Simulation summary

We ran GGA-PBEsol on Rh3CuGa4 [I4/mmm] and found that its bulk elastic modulus is 178 GPa. When the (110) surface of Zr<sub>2</sub>ZnIn [Pmmm] (film thickness 7.4 Å) is calculated with r²SCAN, the mean nearest-neighbour distance is 2.964 Å, the film thickness (nucleus to nucleus) is 5.472 Å and the minimum nearest-neighbour distance is 2.921 Å. We ran HSE on an isolated sheet of U<sub>4</sub>O<sub>8</sub>BrCl<sub>3</sub> and found that its largest on-site spin moment is 1.053 μ_B. When RbTlIn<sub>2</sub>Cl<sub>4</sub> [P2/m] is calculated with PBEsol0+SOC, the VRH shear modulus G is 6.72 GPa, the Young's modulus (Voigt–Reuss–Hill average) is 18.24 GPa, the Γ-point frequency of the computational cell's topmost phonon branch is 151.2 cm-1, the ν<sub>VRH</sub> is 0.358, the isotropic aggregate V<sub>P</sub> is 2.679 km s⁻¹ and the S-wave velocity of the polycrystalline material is 1.261 km s⁻¹. When CrB-type NdPt is calculated with r²SCAN, the magnetization M is 1.7 μB/atom. When neutral In<sub>Au</sub> in AuAg<sub>8</sub>In<sub>3</sub> [P3m1] (48-atom simulation cell) is calculated with r²SCAN, the mean outward relaxation of the nearest neighbours around the defect is 0.023 Å and the maximum atomic displacement in the host lattice is 0.052 Å. When Au<sub>Bi</sub> in rhombohedral BiFeO<sub>3</sub> [R3c] (1 of 8 replaced) is calculated with r²SCAN, the cell spin magnetic moment is 0.000 μ_B and the largest on-site spin moment is 3.880 μ_B. When an isolated sheet of VSe<sub>2</sub>H [R3m] (1 ML) is calculated with DFT-LDA, the calculated lowest direct band-gap energy E<sub>dir</sub> is 1.729 eV. When the (100) surface of SrPd<sub>2</sub>Sb<sub>2</sub> [P4/nmm] (film thickness 11.6 Å) is calculated with optB88-vdW, the electron work function is 4.1 eV. When Ge substituting for Ta in Ba3SrTa2O9 [P-3m1] (1 in 4) is calculated with LC-ωPBE, the calculated widest DOS gap near the Fermi level E<sub>F</sub> is 5.598 eV, the calculated HOMO-LUMO gap is 0.000 eV, the cell spin magnetic moment is 1 μ_B and the largest on-site spin moment is 0.294 μ_B. We ran optB88-vdW on Hf<sub>La</sub> in LaFeO<sub>3</sub> perovskite [Pnma] (1 of 8 replaced) and found that its density of states within about 0.4 eV of the Fermi energy is 0.621 states/eV per atom, its spin polarisation near the Fermi level is -53.36 %, its cell spin magnetic moment is 30.42 μ_B and its largest on-site spin moment is 3.410 μ_B. We ran HSE on Mg<sub>7</sub>Sc<sub>7</sub>P<sub>2</sub>Se<sub>12</sub> [P1] (distant dopant pair) and found that its density of states within about 0.4 eV of the Fermi energy is 0.405 states/eV per atom. We ran DFT-LDA on the (11-20) surface of Rb<sub>2</sub>YScS<sub>4</sub> [P-3m1] (film thickness 5.9 Å) and found that its E<sub>vac</sub> − E<sub>VBM</sub> is 4.2 eV. We ran DD-RSH-CAM on Ba2MgBi2 [Cmc21] and found that its calculated widest DOS gap near the Fermi level E<sub>F</sub> is 0.975 eV and its calculated HOMO-LUMO gap is 0.975 eV. We ran r²SCAN on Y5SnTe4 [I4/m] and found that its density of states within about 0.4 eV of the Fermi energy is 0.464 states/eV per atom. We ran PET-MAD-S 1.6 (machine-learned potential) on Ba<sub>Cs</sub> in Cs<sub>2</sub>Ge<sub>3</sub>Te<sub>5</sub> [C2/m] (1 of 6 replaced) and found that its ΔE<sub>sub</sub> is -1.4 eV. We ran GGA-PBEsol on Au<sub>2</sub>Zn<sub>2</sub>In [P4/mbm] and found that its density of states within about 0.4 eV of the Fermi energy is 0.301 states/eV per atom. When Sb<sub>Sn</sub> (next to 1 Pt and 1 Sn) in Sr<sub>3</sub>PtSn<sub>3</sub> [P-1] (1 of 12 replaced) is calculated with mBEEF, the density of states within about 0.4 eV of the Fermi energy is 0.388 states/eV per atom. When Zr<sub>8</sub>Cu<sub>2</sub>GaPd [P422] is calculated with AM05, the density of states within about 0.4 eV of the Fermi energy is 1.257 states/eV per atom. We ran r²SCAN on the (110) surface of ZrTi<sub>3</sub>V<sub>2</sub>C<sub>6</sub> [C2/m] (film thickness 8.7 Å) and found that its E<sub>surf</sub> is 2.5 J/m². When the (001) surface of Al<sub>2</sub>VO<sub>5</sub> [Cmcm] (film thickness 14.3 Å) is calculated with r2SCAN+D3(BJ)-ATM (remark: doubtful: it includes the strain energy of another functional's geometry), the E<sub>surf</sub> is 1.2 J/m². We ran HSE on W<sub>Al</sub> (site 2 of 2) in D022 NbAl<sub>3</sub> [I4/mmm] (1 of 27 replaced) (remark: doubtful: it includes the strain energy of another functional's geometry) and found that its ΔE<sub>sub</sub> is 3.0 eV. When FeRh<sub>4</sub> [I4/mmm] is calculated with r²SCAN (remark: not the ground state), the magnetization M is 0.8 μB/atom. We ran r²SCAN on S<sub>Se</sub> in Sr<sub>3</sub>Sc<sub>2</sub>Cu<sub>2</sub>O<sub>5</sub>Se<sub>2</sub> [I4/mmm] (1 of 4 replaced) and found that its unit-cell edge length a is 4.094 Å, its c-axis length is 26.48 Å, its average distance from the dopant site to its 4 nearest neighbors is 2.374 Å and its relative change in mean atomic volume is -1.034 %.